Ba2IrZnO6 [Fm-3m], -2% biaxial strain in the (001) plane / r2SCAN (remark: not the ground state) / lowest optical phonon at the zone centre (negative if imaginary): 89.14 cm⁻¹
rhombohedral ZnSnF6 [R-3] / HSE06 / lowest optical phonon at the zone centre (negative if imaginary): 81.03 cm⁻¹
tetragonal Pb2CuAuO4 [P4/mmm] / MACE-MPA-0 (machine-learned potential) / lowest optical phonon at the zone centre (negative if imaginary): -116.2 cm⁻¹
HP1-SiS2 [P21/c], 4 GPa / r2SCAN+D3(BJ) / lowest optical phonon at the zone centre (negative if imaginary): 99.87 cm⁻¹